Simulation summary

| Compound | System | Theory | Remark | Result |
|---|---|---|---|---|
| the aqueous reaction H11N5Si3 (SMILES N[Si]1(N)N[SiH2]N[SiH2]N1) + H2O → Si(OH)(NH2)2(NHSiH2NHSiH2NH2) | undissociated molecules at 1 mol/L in pure water, no explicit solvent | ωB97M-V/C-PCM//B3LYP-D4 | checked against only a few measurements | Gibbs free energy of reaction at 25 °C -31.9 kJ/mol |
| reaction Si(NH<sub>2</sub>)(NHSiH<sub>3</sub>)<sub>3</sub> + H<sub>2</sub>O → NH<sub>3</sub> + Si(OH)(NHSiH<sub>3</sub>)<sub>3</sub> in aqueous solution | 1 M in pure H2O, no dissociation, no explicit solvent waters | LC-ωPBE-D3(BJ)/SMD//B3LYP-D4 | checked against only a few measurements | Gibbs free energy of reaction at 25 °C -47.5 kJ/mol |
| aqueous reaction H2O + Si(OH)2(NHSiH3)(OP(O)(OH)2) → SiH3(NH2) + Si(OH)3(OP(O)(OH)2) | 1 M in pure H2O, no dissociation, no explicit solvent waters | DLPNO-CCSD(T)/CBS//B3LYP-D4 plus ωB97M-V/SMD solvation | checked against only a few measurements | Gibbs free energy of reaction at 25 °C -34.0 kJ/mol |
| reaction Si(OH)(CH<sub>3</sub>)(SiH<sub>3</sub>)<sub>2</sub> + H<sub>2</sub>O → Si(OH)<sub>2</sub>(CH<sub>3</sub>)(SiH<sub>3</sub>) + SiH<sub>4</sub> in aqueous solution | 1 M in pure H2O, no dissociation, no explicit solvent waters | PBE0-D3(BJ)/SMD//B3LYP-D4 | checked against only a few measurements | Gibbs free energy of reaction at 25 °C -94.6 kJ/mol |
| the aqueous reaction HCl + [Ga(OH)3(NH2)]⁻ → NH3 + [GaCl(OH)3]⁻ | undissociated molecules at 1 mol/L in pure water, no explicit solvent | DLPNO-CCSD(T)/CBS//B3LYP-D4 plus ωB97M-V/SMD solvation | checked against only a few measurements | Gibbs free energy of reaction at 25 °C -124.0 kJ/mol |
| reaction H<sub>2</sub>O<sub>2</sub> + SiF(OH)<sub>2</sub>(SiH<sub>3</sub>) → H<sub>2</sub>O + SiF(OH)<sub>2</sub>(OSiH<sub>3</sub>) in aqueous solution | 1 M in pure H2O, no dissociation, no explicit solvent waters | PBE0-D3(BJ)/SMD//B3LYP-D4 | checked against only a few measurements | Gibbs free energy of reaction at 25 °C -519.2 kJ/mol |
| the aqueous reaction Si(OH)3(NH2) + H2SO4 → NH3 + Si(OH)3(OS(O)2(OH)) | undissociated molecules at 1 mol/L in pure water, no explicit solvent | r2SCAN-D4/SMD//B3LYP-D4 | checked against only a few measurements | Gibbs free energy of reaction at 25 °C -32.2 kJ/mol |
| reaction HF + Ti(OH)<sub>3</sub>(NH<sub>2</sub>) → NH<sub>3</sub> + TiF(OH)<sub>3</sub> in aqueous solution | 1 M in pure H2O, no dissociation, no explicit solvent waters | ωB97M-V/SMD//B3LYP-D4 | checked against only a few measurements; the continuum hydrates HF too weakly | Gibbs free energy of reaction at 25 °C -63.4 kJ/mol; ΔE<sub>rxn</sub> (electronic) -48.6 kJ/mol |
| aqueous-phase reaction of CH<sub>3</sub>COOH with Si(OH)(OSiH<sub>3</sub>)<sub>3</sub> to form Si(OH)(OSiH<sub>3</sub>)<sub>2</sub>(OC(O)(CH<sub>3</sub>)) and SiH<sub>3</sub>(OH) | 1 M in pure H2O, no dissociation, no explicit solvent waters | PBE0-D3(BJ)/SMD//B3LYP-D4 | checked against only a few measurements | Gibbs free energy of reaction at 25 °C 29.9 kJ/mol |
| the aqueous reaction H2O2 + Si(OH)3(SiH3) → H2O + Si(OH)3(OSiH3) | undissociated molecules at 1 mol/L in pure water, no explicit solvent | ωB97M-V/SMD//B3LYP-D4 | checked against only a few measurements | Gibbs free energy of reaction at 25 °C -546.9 kJ/mol; ΔE<sub>rxn</sub> (electronic) -563.2 kJ/mol |
| reaction SiH<sub>2</sub>F(GeH<sub>3</sub>) + H<sub>2</sub>O<sub>2</sub> → H<sub>2</sub>O + SiHF(OH)(GeH<sub>3</sub>) in aqueous solution | 1 M in pure H2O, no dissociation, no explicit solvent waters | DLPNO-CCSD(T)/CBS//B3LYP-D4 plus ωB97M-V/SMD solvation | checked against only a few measurements | Gibbs free energy of reaction at 25 °C -451.1 kJ/mol |
| solution-phase reaction Si(OH)<sub>2</sub>(NH<sub>2</sub>)(NHSiH<sub>3</sub>) + H<sub>3</sub>PO<sub>4</sub> → SiH<sub>3</sub>(NH<sub>2</sub>) + Si(OH)<sub>2</sub>(NH<sub>2</sub>)(OP(O)(OH)<sub>2</sub>) with water as the solvent | 1 M in pure H2O, no dissociation, no explicit solvent waters | PBE0-D3(BJ)/SMD//B3LYP-D4 | checked against only a few measurements | Gibbs free energy of reaction at 25 °C -45.2 kJ/mol |
| aqueous-phase reaction of SiF(OSiH<sub>3</sub>)<sub>3</sub> with H<sub>3</sub>PO<sub>4</sub> to form SiF(OSiH<sub>3</sub>)<sub>2</sub>(OP(O)(OH)<sub>2</sub>) and SiH<sub>3</sub>(OH) | 1 M in pure H2O, no dissociation, no explicit solvent waters | ωB97M-V/SMD//B3LYP-D4 | checked against only a few measurements | Gibbs free energy of reaction at 25 °C 15.3 kJ/mol; ΔE<sub>rxn</sub> (electronic) 4.8 kJ/mol |
| reaction CH<sub>3</sub>C(O)OOH + Si(OH)(PH<sub>2</sub>)(SiH<sub>3</sub>)<sub>2</sub> → CH<sub>3</sub>COOH + Si(OH)(PH<sub>2</sub>)(SiH<sub>3</sub>)(OSiH<sub>3</sub>) in aqueous solution | 1 M in pure H2O, no dissociation, no explicit solvent waters | r2SCAN-D4/SMD//B3LYP-D4 | checked against only a few measurements | Gibbs free energy of reaction at 25 °C -506.5 kJ/mol |
| the aqueous reaction H2O2 + Si(OH)(GeH3)2(SiH3) → H2O + Si(OH)(GeH3)2(OSiH3) | undissociated molecules at 1 mol/L in pure water, no explicit solvent | PBE0-D3(BJ)/SMD//B3LYP-D4 | checked against only a few measurements | Gibbs free energy of reaction at 25 °C -490.8 kJ/mol |
| aq. reaction forming Ti(OH)<sub>3</sub>(OOH) plus Ti(OH)<sub>4</sub> from H<sub>2</sub>O<sub>2</sub> plus Ti(OH)<sub>3</sub>(OTi(OH)<sub>3</sub>) | 1 M in pure H2O, no dissociation, no explicit solvent waters | r2SCAN-D4/SMD//B3LYP-D4 | checked against only a few measurements | Gibbs free energy of reaction at 25 °C 4.4 kJ/mol |
| the aqueous reaction H2O + Ge(OH)(GeH3)(SiH3)2 → Ge(OH)2(GeH3)(SiH3) + SiH4 | undissociated molecules at 1 mol/L in pure water, no explicit solvent | ωB97M-V/C-PCM//B3LYP-D4 | checked against only a few measurements | Gibbs free energy of reaction at 25 °C -27.6 kJ/mol |
| the aqueous reaction HF + Y(OH)2(OYF2(H2O))(H2O) → YF3(H2O) + Y(OH)3(H2O) | undissociated molecules at 1 mol/L in pure water, no explicit solvent | PBE0-D3(BJ)/SMD//B3LYP-D4 | checked against only a few measurements; the continuum hydrates HF too weakly | Gibbs free energy of reaction at 25 °C -28.3 kJ/mol |
| reaction HF + SiBr(SiH<sub>3</sub>)<sub>3</sub> → HBr + SiF(SiH<sub>3</sub>)<sub>3</sub> in aqueous solution | 1 M in pure H2O, no dissociation, no explicit solvent waters | r2SCAN-D4/SMD//B3LYP-D4 | checked against only a few measurements; the continuum hydrates HF too weakly | Gibbs free energy of reaction at 25 °C -7.2 kJ/mol |
| the aqueous reaction NH2OH + Si(OH)3(CH2SiH3) → SiH3(CH3) + Si(OH)3(ONH2) | undissociated molecules at 1 mol/L in pure water, no explicit solvent | r2SCAN-D4/SMD//B3LYP-D4 | checked against only a few measurements | Gibbs free energy of reaction at 25 °C -86.5 kJ/mol |
| reaction NH<sub>3</sub> + Si(OH)(OSiH<sub>3</sub>)<sub>3</sub> → Si(NH<sub>2</sub>)(OSiH<sub>3</sub>)<sub>3</sub> + H<sub>2</sub>O in aqueous solution | 1 M in pure H2O, no dissociation, no explicit solvent waters | ωB97M-V/SMD//B3LYP-D4 | checked against only a few measurements | Gibbs free energy of reaction at 25 °C 44.1 kJ/mol; ΔE<sub>rxn</sub> (electronic) 34.1 kJ/mol |
| Si(CH<sub>3</sub>)<sub>3</sub>(NHSi(NH<sub>2</sub>)<sub>3</sub>) + H<sub>2</sub>O → Si(CH<sub>3</sub>)<sub>3</sub>(NH<sub>2</sub>) + Si(OH)(NH<sub>2</sub>)<sub>3</sub> (in water) | 1 M in pure H2O, no dissociation, no explicit solvent waters | r2SCAN-D4/SMD//B3LYP-D4 | checked against only a few measurements | Gibbs free energy of reaction at 25 °C -45.1 kJ/mol |
| reaction SiF<sub>2</sub>(SiH<sub>3</sub>)<sub>2</sub> + HOCl → HCl + SiF<sub>2</sub>(SiH<sub>3</sub>)(OSiH<sub>3</sub>) in aqueous solution | 1 M in pure H2O, no dissociation, no explicit solvent waters | LC-ωPBE-D3(BJ)/SMD//B3LYP-D4 | checked against only a few measurements | Gibbs free energy of reaction at 25 °C -458.1 kJ/mol |
| reaction HF + SiF<sub>3</sub>(OSiH<sub>3</sub>) → SiF<sub>4</sub> + SiH<sub>3</sub>(OH) in aqueous solution | 1 M in pure H2O, no dissociation, no explicit solvent waters | DLPNO-CCSD(T)/CBS//B3LYP-D4 plus ωB97M-V/SMD solvation | checked against only a few measurements; the continuum hydrates HF too weakly | Gibbs free energy of reaction at 25 °C -10.4 kJ/mol |